Ca2RuPtO6 (calcium ruthenium platinum oxide) [C2/m] by vdW-DF-cx → formation energy -1.98 eV per atom
ordered LiAuSe0.5S0.5 [C2/m], biaxial ε∥ = +1%, (010) plane by HSE06 hybrid DFT → volume 24.2 Å³ per atom
ordered Ba0.5Sr0.5ZnCl4 [I-4] by DD-r2SCANH → calculated smallest direct gap 7.664 eV, median energy of the optical transitions 12.69 eV
delafossite LaCuO2 [R-3m], +1.5% biaxial strain in the (11-20) plane by r2SCAN meta-GGA → energy relative to the unstrained cell 4.871 meV/atom, mean in-plane stress, positive in tension 2.842 GPa
yttrium platinum borocarbide [I4/mmm] by r2SCAN meta-GGA → density of states within about 0.2 eV of the Fermi level 0.337 states/eV per atom
MgScPt4Ga2 intermetallic [Amm2] by DFT (PBEsol) → density of states within about 0.2 eV of the Fermi level 0.353 states/eV per atom
C10H10Br2N2Pd [C2/m], biaxial ε∥ = -2%, (100) plane by rVV10 (remark: doubtful) → hole mass (harmonic mean over directions) 3.003 m_e
Ca2Pt2Hg intermetallic [Immm], with the lattice vectors of Ca2Pt2Zn by r2SCAN meta-GGA → density of states within about 0.2 eV of the Fermi level 0.402 states/eV per atom, shear modulus (Hill average) 31.39 GPa, Young's modulus (Hill average) 86.49 GPa, Poisson's ratio (Hill average) 0.378, longitudinal speed of sound in a polycrystal 3.867 km/s, transverse speed of sound in a polycrystal 1.714 km/s
Cd3Sn2Se2Te3 [C2/m], +1.5% biaxial strain in the (001) plane by HSE06 hybrid DFT → calculated band gap 0.00 eV
Ag2O3 [Fdd2] by HSE06 hybrid DFT → calculated smallest direct gap 2.080 eV
ordered AlAs0.75Sb0.25 [I2_12_12_1] by GFN1-xTB (tight binding) → volume 22.4 Å³ per atom
CaNiF6 (calcium nickel fluoride) [R-3], biaxial ε∥ = +1.2%, (11-20) plane by r2SCAN meta-GGA → median energy of the optical transitions 5.245 eV, energy relative to the unstrained cell 0.251 meV/atom, mean in-plane stress, positive in tension 0.677 GPa
Cu2Sb-type MnAlGe [P4/nmm], +1% uniaxial strain along [100], other dimensions held by r2SCAN meta-GGA → magnetic moment 0.80 μB per atom; vs experiment: unstrained MnAlGe (Cu2Sb type, P4/nmm): saturation moment per atom 0.567 μB (spontaneous moment)
Sn3ZrS6Te2 [P3m1] by r2SCAN+D3(BJ) → volume 25.0 Å³ per atom
potassium fluoride [Fm-3m] by DFT (PBEsol) → density 2.593 g/cm³, mean distance to the nearest neighbour 2.650 Å, lattice constant a 5.299 Å, mean distance from the K site to its 6 nearest neighbours 2.650 Å; vs experiment: density 2.48 g/cm³ (carobbiite), a = 5.31 Å (NaCl type, derived from density with Avogadro number 6.2e23, from measured density)
PtRbO6I [P312] by DFT (PBEsol) → static dielectric constant 7.2